Computed values

a-SiO2/Ti3Ir interface / r2SCAN with HSE06 band edges (remark: a learned potential made the glass; doubtful) / Schottky barrier height for holes: 5.543 eV
Mo(110) on ZrO2(110) (polar orthorhombic hafnia structure) / r2SCAN+rVV10 / separation between the metal and substrate slabs: 1.66 Å
Pm-3m ZrRu(110) on Fm-3m MnO(100) / r2SCAN+rVV10 (remark: this method failed a lab check: work of separation) / work of separation W_sep: 2.37 J m⁻²
Fd-3m ScNi2(110) on P42/nmc Zn3P2(100) / r2SCAN+rVV10 (remark: this method failed a lab check: work of separation) / work of separation W_sep: 3.13 J m⁻²